At the r²SCAN+rVV10 level, Zn-doped tetragonal (P42/nmc) Hf<sub>0.5</sub>Zr<sub>0.5</sub>O<sub>2</sub> with Zn on 3.12% of cation sites and compensating vacancies on 1.56% of O sites (coherent with the (111) plane of the polar phase at -2% biaxial strain, in its own most stable orientation, one SQS supercell (Zr<sub>16</sub>Hf<sub>15</sub>ZnO<sub>63</sub>)) (remark: not checked against measurements; the tetragonal cell is distorted, and is tetragonal only on average) shows an average ion-clamped dielectric constant ε<sub>∞</sub> of 4.82.
According to r²SCAN+rVV10, cation–anion codoped Pca2₁ HfO<sub>2</sub> (V on 6.25% of cation sites, N on 3.12% of anion sites) (fully relaxed, single Hf<sub>30</sub>V<sub>2</sub>O<sub>62</sub>N<sub>2</sub> SQS) (remark: not checked against measurements) has an average ion-clamped dielectric constant ε<sub>∞</sub> of 4.95.
At the PBEsol level, yttrium-substituted ZrO<sub>2</sub> in the ferroelectric o-phase (Pca21) with a cation doping level of 12.5%, a compensating vacancy concentration of 3.12% of O sites and sequential dopant filling of adjacent (001) cation layers (variable-cell relaxation to zero stress, Zr<sub>28</sub>Y<sub>4</sub>O<sub>62</sub> supercell) (remark: the polar phase is strongly distorted) shows an average ion-clamped dielectric constant ε<sub>∞</sub> of 5.32.
According to LDA, tetragonal (P42/nmc) ZrO2 with Sb on 18.8% of the cation sites and compensating vacancies on 4.69% of the O sites (stress-free, one quasi-random Zr26Sb6O61 cell) (remark: not checked against measurements; the tetragonal cell is distorted, and is tetragonal only on average) has an average ion-clamped dielectric constant ε<sub>∞</sub> of 5.87.
At the PBEsol level, P42/nmc tetragonal HfO<sub>2</sub> containing 6.25% aluminum and 6.25% phosphorus on the metal sites (fully relaxed, single Hf<sub>28</sub>Al<sub>2</sub>P<sub>2</sub>O<sub>64</sub> SQS) (remark: not checked against measurements; the tetragonal cell is distorted, and is tetragonal only on average) shows an average ion-clamped dielectric constant ε<sub>∞</sub> of 4.90.
At the LDA level, monoclinic (P21/c) HfO<sub>2</sub> where Sc occupies 6.25% of the cation sites and F occupies 3.12% of the anion sites (fully relaxed, single Hf<sub>30</sub>Sc<sub>2</sub>O<sub>62</sub>F<sub>2</sub> SQS) (remark: not checked against measurements) shows an average ion-clamped dielectric constant ε<sub>∞</sub> of 4.91.
At the PBEsol level, P42/nmc tetragonal ZrO<sub>2</sub> containing 6.25% gadolinium and 6.25% tantalum on the metal sites (fully relaxed, single Zr<sub>28</sub>Gd<sub>2</sub>Ta<sub>2</sub>O<sub>64</sub> SQS) (remark: not checked against measurements) shows an average ion-clamped dielectric constant ε<sub>∞</sub> of 5.55.
According to r²SCAN+rVV10, La-doped tetragonal (P42/nmc) HfO<sub>2</sub> with La on 6.25% of cation sites and compensating vacancies on 1.56% of O sites (coherent with the (001) plane of the polar phase at -3% biaxial strain, in its own most stable orientation, one SQS supercell (Hf<sub>30</sub>La<sub>2</sub>O<sub>63</sub>)) (remark: not checked against measurements; the tetragonal cell is distorted, and is tetragonal only on average) has an average ion-clamped dielectric constant ε<sub>∞</sub> of 4.76.
According to LDA, aluminum- and titanium-doped Pca2_1 ZrO<sub>2</sub> with the two dopants on 12.5% and 6.25% of the cation sites respectively and 3.12% of the O sites vacant for charge compensation (fully relaxed, single Zr<sub>26</sub>Al<sub>4</sub>Ti<sub>2</sub>O<sub>62</sub> SQS) (remark: not checked against measurements) has an average ion-clamped dielectric constant ε<sub>∞</sub> of 5.30.
According to HSE06, V-doped t-ZrO<sub>2</sub> (P42/nmc) with 12.5% of cation sites substituted and 3.12% of cation sites vacant for charge compensation (fully relaxed, single Zr<sub>27</sub>V<sub>4</sub>O<sub>64</sub> SQS) (remark: not checked against measurements; the tetragonal cell is distorted, and is tetragonal only on average) has an average ion-clamped dielectric constant ε<sub>∞</sub> of 4.75.
At the HSE06 level, P21/c Hf<sub>0.5</sub>Zr<sub>0.5</sub>O<sub>2</sub> with 12.5% of the cations replaced by Sc and 12.5% by Ta (fully relaxed, single Hf<sub>12</sub>Zr<sub>12</sub>Sc<sub>4</sub>Ta<sub>4</sub>O<sub>64</sub> SQS) (remark: not checked against measurements) shows an average ion-clamped dielectric constant ε<sub>∞</sub> of 4.45.
According to LDA, Y-doped tetragonal (P42/nmc) Hf<sub>0.5</sub>Zr<sub>0.5</sub>O<sub>2</sub> with Y on 12.5% of cation sites and compensating vacancies on 3.12% of O sites (coherent with the (111) plane of the polar phase at 0% biaxial strain, in its own most stable orientation, one SQS supercell (Hf<sub>14</sub>Zr<sub>14</sub>Y<sub>4</sub>O<sub>62</sub>)) (remark: not checked against measurements; the tetragonal cell is distorted, and is tetragonal only on average) has an average ion-clamped dielectric constant ε<sub>∞</sub> of 5.20.
At the HSE06 level, Zn-doped tetragonal (P42/nmc) ZrO<sub>2</sub> with Zn on 6.25% of cation sites and compensating vacancies on 3.12% of O sites (fully relaxed, single Zr<sub>30</sub>Zn<sub>2</sub>O<sub>62</sub> SQS) (remark: not checked against measurements) shows an average ion-clamped dielectric constant ε<sub>∞</sub> of 4.63.
At the PBEsol level, Cd-doped tetragonal (P42/nmc) HfO<sub>2</sub> with Cd on 6.25% of cation sites and compensating vacancies on 3.12% of O sites (fully relaxed, single Hf<sub>30</sub>Cd<sub>2</sub>O<sub>62</sub> SQS) (remark: not checked against measurements; the tetragonal cell is distorted, and is tetragonal only on average) shows an average ion-clamped dielectric constant ε<sub>∞</sub> of 5.11.
According to LDA, t-phase ZrO<sub>2</sub> (space group P42/nmc) with 12.5 cation% Te (fully relaxed, single Zr<sub>28</sub>Te<sub>4</sub>O<sub>64</sub> SQS) (remark: not checked against measurements; the tetragonal cell is distorted, and is tetragonal only on average; the cell is held, and may deform if free; the atoms moved further after the cell was relaxed, which leaves some stress) has an average ion-clamped dielectric constant ε<sub>∞</sub> of 5.93.
At the PBEsol level, tetragonal (P42/nmc) ZrO<sub>2</sub> co-doped with Y on 12.5% and Ge on 6.25% of the cation sites, with compensating vacancies on 3.12% of the O sites (fully relaxed, single Zr<sub>26</sub>Y<sub>4</sub>Ge<sub>2</sub>O<sub>62</sub> SQS) (remark: not checked against measurements) shows an average ion-clamped dielectric constant ε<sub>∞</sub> of 5.32.